{"formula": "a free-standing (101) film of 6 cation layers cut from tetragonal (P42/nmc) Hf0.5Zr0.5O2", "case": "indexed on a 3.6 × 3.6 × 5.2 Å cell, Hf and Zr in alternate planes, 1×2 cell, bare, doped with 2 Y for Hf and 1 O vacancy per 90 Å² cell, dopants in the second cation layer at the face with the lower vacuum level before doping", "xc": "r2SCAN+rVV10", "remark": "not checked against measurements", "solution energy relative to bixbyite Y2O3 and monoclinic HfO2 [eV per Y]": -0.685, "Δ(ΔE_vac) on doping (higher minus lower vacuum-level face of the undoped film) [eV]": 0.31}
{"formula": "isolated slab with 6 metal-atom layers built from bulk ferroelectric Pca21 ZrO2 in the (111) orientation", "case": "P along [001], 1×2 supercell, 2 each of OH⁻ on the (+) polar surface and H⁺ on the (−) polar surface, Zr-site doping with 2 Y plus 1 O vacancy per 92 Å² supercell, Y in cation layer 1 counted from the (+) surface", "xc": "r2SCAN+rVV10", "remark": "not checked against measurements", "solution energy relative to bixbyite Y2O3 and monoclinic ZrO2 [eV per Y]": -0.940}